Simulation summary

We ran r2SCAN on the (112) surface of Ag2ZnIn7 (space group I4/mmm) and found that its surface energy is 0.50 J m-2.
When Ni2AlSi3 (space group I-42d) is calculated with r2SCAN, the net magnetic moment μ is 0.00 Bohr magnetons per atom.
When TiTa3Re4 (space group Im-3m) is calculated with r2SCAN, the cell volume per atom is 15.9 Å3/atom.
When MgAl2SiP4 (space group Pmc2_1) is calculated with r²SCAN+rVV10, the D_calc is 2.32 g/cm^3, the decomposition energy ΔEd (compound minus competing phases) is 7 meV/atom and the cohesive energy per atom is 4.15 eV atom⁻¹.
When hafnium pyrophosphate (space group P2_1/c) is calculated with r²SCAN, of the electrons alone, at long wavelengths, the birefringence is 0.063 and the optical index n is 1.636.
We ran r2SCAN on Mg6B11N2 (space group R-3m) and found that its cell volume per atom is 9.9 Å3/atom.
When Tl2PtAs4Se8 (space group P-1) (temperature: 300) is calculated with r²SCAN+rVV10, the maximum directional lattice thermal conductivity at room temperature from the Boltzmann transport equation with r2SCAN is 0.52 W/m-K, the isotope-pure κph at room temperature, averaged over directions (BTE, r2SCAN) is 0.36 W/m-K, the r2SCAN BTE 4ph share of heat-carrying phonon scattering at room temperature is 21.3 %, the MFP below which phonons contribute 50% of κ_lat at room temperature (r²SCAN, BTE) is 5.8 nm, the r2SCAN phonon thermal conductivity in the a direction at room temperature from Boltzmann transport theory is 0.52 W/m-K and the BTE-calculated b-direction phonon thermal conductivity κph at room temperature in r2SCAN is 0.30 W/m-K.
When La4Al3 (space group P6/mmm) is calculated with r²SCAN, from the optical spectrum, the ωp,intra is 3.20 eV.
We ran r²SCAN+rVV10 on Bi5Pd2Ge3Sb5O30 (space group P312) and found that its formation energy from the elements is -1.49 eV atom⁻¹.
We ran strained cells' levels (r²SCAN, without spin-orbit coupling) on Cu2HfSe3 (space group C2/m) (temperature: 900, bands: hse06, carriers: holes, doping: 19) and found that its hole deformation potential is 1.8 eV.
We ran r²SCAN, from the optical spectrum on Li5MgHf18N24 (space group Cm) and found that its ωp,intra is 3.87 eV.
We ran r²SCAN, of the electrons alone, at long wavelengths on NaBaMgGaSe4 (space group I-4) and found that its birefringence is 0.047 and its optical index n is 2.241.
We ran r²SCAN+rVV10 on the (0001) surface of TiSnCl6 (space group R3) (remark: may be polar) and found that its surface energy is 0.35 J m-2.
When Pr2O2Se (space group P-3m1) is calculated with r²SCAN+rVV10 (remark: 4f moments left out), the net magnetic moment μ is 0.00 Bohr magnetons per atom.
When barium metaniobate (space group Pbam) is calculated with HSE06, the net magnetic moment μ is 0.00 Bohr magnetons per atom.
When HgInGaTe4 (space group P2_12_12_1) is calculated with HSE06, the computed smallest direct gap is 1.23 eV.